First-principles data

low-cristobalite SiO<sub>2</sub>(101) covered with OCH<sub>3</sub> at an areal density of 4.9 nm⁻², C atom (in C2H6N; bonded to 3 H and N; one of 2 alike) of reacted SiMe3(NMe2) (split into C3H9Si (on O) and C3H9N (with CH3 from the slab, with no bond to the surface)), areal coverage of 0.61 per square nanometer; r²SCAN ΔSCF on r²SCAN+rVV10 geometries (remark: its lab check passed, but had no case like this; other products may be lower); C 1s binding energy (referenced to the vacuum level of the adsorbate-free surface, calibrated to one measured line): 290.14 eV
interstitial Ru in amorphous La<sub>2</sub>Hf<sub>2</sub>O<sub>7</sub>, charge q = +4, E<sub>F</sub> − E<sub>VBM</sub> = E<sub>g</sub>/2, mean of the per-cell minimum-energy sites; DD-PBE0 on r²SCAN geometries (remark: not checked against measurements; a learned potential made the glass); solution energy relative to a free Ru atom: -2.09 eV
C2/Ir(100); r²SCAN+rVV10//rev-vdW-DF2 (remark: the same calculation in rev-vdW-DF2 missed its lab check); formation energy relative to CH<sub>4</sub>(g) and H<sub>2</sub>(g): 3.26 eV
reaction Mo(PhEt)2* → Mo(cyclo[C(CHCH3)CHCHCHCHCH])(PhEt)* + H* on Mo(110) precovered with 4.6 H per nm², 1.75 nm² cell, PhEt: ethylbenzene; rev-vdW-DF2 (remark: this method missed its lab check on clean surfaces' barriers); activation barrier relative to the adsorbed reactant: 0.38 eV
bare w-ZnO(10-10), ordered monolayer of the carboxylic acid C7H5F9O2 (R-COOH → RCOO* + H*, R = 1H,1H,2H,2H-perfluorohexyl, H* on a surface anion), packing density 2.98 molecules/nm², 1 per supercell; optB88-vdW on rev-vdW-DF2 geometries (remark: this kind of calculation missed its lab check; such changes were mostly too negative); Φ<sub>coated</sub> − Φ<sub>uncoated</sub> (step in E<sub>vac</sub> at zero band bending): 0.45 eV
amorphous In-Ga oxide (In:Ga = 1:2), In atom (bonded to 5 O at 2.07 to 2.15 Å), defect-free, quenched sample 5; DFT-r2SCAN (remark: such values missed their lab check, which had only other elements; a learned potential made the glass); ¹¹⁵In nuclear quadrupole coupling constant (C_Q): 275 MHz; quadrupole asymmetry parameter η: 0.37
α-Al2O3 in R-3c, Ga on Al's site next to a vacancy of O, charge -1, spin 1/2, about C1 symmetry, nucleus: O with 3 Al at 1.82 to 1.91 Å and 1 Ga at 2.18 Å, 2.18 Å from the atom with the most spin; DD-PBE0 on HSE06 geometries; isotropic ¹⁷O HFCC: -39.8 MHz; axial component of the ¹⁷O hyperfine tensor, (A∥ − A<sub>iso</sub>)/2: -3.54 MHz; oxygen-17 quadrupole coupling constant (QCC): 1.86 MHz; spin density integrated over the atom's Voronoi cell: 0.027 electrons
ordered In<sub>0.5</sub>Al<sub>0.5</sub>P in P-4m2, Au interstitial defect; DD-RSH-CAM (remark: a lower state may be missing; spin-orbit coupling matters here, and is left out; less sure for a partly filled d or f shell; a charge may not be stable; this method missed its lab check); (+1/0) donor level above the valence band: 1.72 eV; (+1/0) donor level below the conduction band: 0.66 eV; (0/-1) acceptor level above the valence band: 1.79 eV; (0/-1) acceptor level below the conduction band: 0.58 eV
SiH<sub>3</sub>Cl* → SiH<sub>2</sub>Cl* + H* step on IrSi(011) with Si termination, axes b < a < c, and 5.1 F per nm² preadsorbed, surface cell area 1.57 nm²; r²SCAN+rVV10//rev-vdW-DF2 (remark: the same calculation in rev-vdW-DF2 missed its lab check on clean surfaces' barriers; it may split as it lands); activation barrier relative to the adsorbed reactant: 0.03 eV
a-HfO<sub>2</sub> on monolayer WSe<sub>2</sub>, W atom (bonded to 5 Se at 2.47 to 2.55 Å; 2.6 Å from the defect's centre; 3.0 Å into the monolayer WSe2 from the other interface) at a Se vacancy (charge -2; 1.6 Å into the monolayer WSe2 from the interface) in a stack; HSE06 ΔSCF on HSE06+D3(BJ) geometries (remark: atoms' shifts narrowly missed their lab check; one small model of the interface); W 4f core-level shift relative to the same atom in the defect-free structure: -1.40 eV
w-AlN, Mo-for-Al substitution, spin magnetic moments of 4 and 5 μB in charge states -1 and -2, respectively; DFT-r2SCAN (remark: this method missed its lab check); (-1/-2) double acceptor level above the valence band: 4.50 eV; (-1/-2) double acceptor level below the conduction band: 0.40 eV
monoclinic Ga<sub>2</sub>O<sub>3</sub>, H-vacancy pair (H<sub>i</sub>–V<sub>Ga</sub>), on Ga bonded to 4 O at 1.84 Å on average, magnetization 2 μB per cell at charge 0 and 1 μB per cell at charge -1, not the lowest-energy form at charge 0; DD-r²SCAN (remark: one charge is never the lowest (negative U); the spin is unsure); (0/-1) acceptor level above the valence band: 1.78 eV; (0/-1) acceptor level below the conduction band: 3.77 eV
O vacancy near the interface of orthorhombic Hf<sub>0.5</sub>Zr<sub>0.5</sub>O<sub>2</sub>(100) on amorphous Al<sub>2</sub>O<sub>3</sub>, 2.9 Å into the amorphous Al2O3 from interface 2, at a site bonded to 3 Al, Fermi level at the VBM of orthorhombic Hf0.5Zr0.5O2, against O2 molecules; DFT-r2SCAN (remark: one site in one model; a lower structure may be missing; not checked against measurements); E<sub>f</sub> (q = +2): -1.94 eV
interstitial Ag in amorphous HfSiO<sub>4</sub>, +1 charge state, average over supercells; DFT-r2SCAN (remark: a learned potential made the glass); Bader charge of Ag in the initial-state minimum before the hop: 0.73 e; M<sub>tot</sub> at the migration IS: 0.0 Bohr magnetons; nearest-neighbour distance of Ag in the initial state of migration: 2.37 angstrom; distortion energy of the amorphous matrix in the initial state of migration: 0.35 eV
monoclinic ZrO2 in P21/c, Tc on Zr's site, net spin 3 μB at charge 0 and 2 μB at charge -1; DFT-r2SCAN (remark: from an extrapolated curve; such barriers missed their lab check, and real ones can be far lower); classical thermal barrier for electron capture from the 1D configuration-coordinate model, starting charge state 0: 0.01 eV
isolated slab with 8 metal-atom layers built from bulk ferroelectric Pca21 HfO<sub>2</sub> in the (101) orientation, P ∥ c, 3 HF(ads) per face, 36 Å² cell; r²SCAN+rVV10 (remark: not checked against measurements; it may have no barrier to the lower form; only metastable); u<sub>cation</sub> − u<sub>anion</sub> at the slab center, projected on the normal pointing to the positive face: 0.065 angstrom